DFT results

Within rev-vdW-DF2, the surface reaction CoCl* + H* = Co* + HCl* on the Co/Si-terminated (100) facet of CoSi (remark: this method missed its lab check; the saddle is mainly another motion than the bond's breaking) is found to have an activation energy E_a (reference: reactants adsorbed separately) of 1.80 eV.
Within ωB97M-V//ωB97X-D3(BJ), gaseous Ge(SH)2 (name: bis(sulfanyl)germanium) is found to have a lowest-energy spin multiplicity of 1.
missing O atom near the interface of amorphous HfO2 with amorphous In3GaZn2O8 (2.8 Å into the amorphous In3GaZn2O8 from interface 2, total charge +2, reaction: H in the O vacancy + H on a nearby anion → the vacancy + H2) was studied in DFT-r2SCAN (remark: one path at one site in one model; not checked against measurements), where its activation energy for the reverse reaction, E_a,r equals 0.07 eV.
a short-circuited Ru(0001)/Hf0.5Zr0.5O2(111)/Ru(0001) capacitor with a polar Pca2_1 film (6 cation planes thick, ordered alloy, hcp Ru strained to fit the film, abrupt single-domain model, polarization counted from cubic fluorite, with 1/2 O added for each outermost cation at its top interface) was studied in PBEsol on r2SCAN+rVV10 geometries (remark: not checked against measurements), where its interface-averaged electron Schottky barrier in the up-polarized state minus that in the down-polarized state equals -0.02 eV and its [E(P↑) − E(P↓)]/A equals -0.51 J/m^2.
Within harmonic transition-state theory on optB88-vdW//rev-vdW-DF2, the cleavage of adsorbed CNH2 into NH2* and C* at the CsCl-type RuSi(110) surface terminated by Ru and Si atoms (remark: the same calculation in rev-vdW-DF2 missed its lab check on barriers; the surface itself rearranges) is found to have a log10 k_f(200 °C) in s⁻¹ of 1.5, a log10 k_f(300 °C) in s⁻¹ of 3.6 and a log10 k_f(400 °C) in s⁻¹ of 5.1.
Within r2SCAN+rVV10, Li-site Zn at the (11-20) 180° domain boundary in R3c LiNbO3 (Y-type wall, q = +1, defect at (0.25, 0.25, 0.25) in the rhombohedral cell of the paraelectric parent, 82 Å² of wall per defect) is found to have a shortest zinc bond at the most stable domain-wall position of 1.99 Å, a Bader charge on Zn at the lowest-energy domain-wall site of 1.38 e, a minimum Zn bond length in the lower-energy domain of 2.00 Å and a net Bader charge of Zn in the lower-energy domain of 1.39 e.
the reaction BH3* + F* → BH2* + HF* on the Ir(111) surface was studied in RPBE//rev-vdW-DF2, where its activation energy E_a (reference: reactants adsorbed separately) equals 0.54 eV.
Within rev-vdW-DF2//PBE0-D3(BJ), the gas-phase reaction cyclo[C(CHCH2)CHCHCHCHCH] → cyclo[C(CCH)CHCHCHCHCH] + H2 (remark: not checked against measurements) is found to have a reaction enthalpy at 298 K of 168.5 kJ mol⁻¹.
Within r2SCAN+rVV10//rev-vdW-DF2, the surface reaction SiI2CH2CHCH2* → SiICH2CHCH2* + I* on the Ni-terminated δ-Ni2Si(100) surface (axes b < a < c) (remark: the same calculation in rev-vdW-DF2 missed its lab check) is found to have an activation energy from the adsorbed reactant of 0.01 eV.
Within RPBE, the coincidence interface of Al3Sc(111) with N-terminated WC-type TaN(0001) (domain-matched at 1:4 surface unit cells, 0° twist, TaN carrying strains of -1.6% and -1.6%) (remark: not checked against measurements; an idealized interface) is found to have a W_sep for cleavage within the Al3Sc, interfacial Al3Sc layer left on the interface of 2.15 J/m^2.
gaseous TaO(OH) (name: hydroxooxotantalum) was studied in ωB97X-D3(BJ), where its vibrational zero-point energy equals 0.430 eV.
surface-mediated loss of the N(CH3)2 ligand, Sc(N(CH3)2)* → Sc* + N(CH3)2*, on Al/Sc-terminated Al3Sc(111) was studied in optB88-vdW//rev-vdW-DF2 (remark: this method puts whole depositions too far uphill), where its ΔE of reaction with adsorbates at infinite separation equals 0.91 eV.